[r2SCAN] Zr3TiAs4 in P3m1, (11-20) surface, 3.7 Å film: WF = 4.61 eV
[r2SCAN] ZrTe, (110) film, about 10 Å thick, with Se for the outermost Te: WF = 3.67 eV
[HSE06] TaAl6, (101)-cut slab, ~8 Å slab cut parallel to {771} of the cubic parent structure, with Ga occupying the outermost Al sites: WF = 4.05 eV
[optB88-vdW] Nb7Mo(100) surface in I4/mmm, #139, film 11.5 angstroms in thickness: WF = 4.21 eV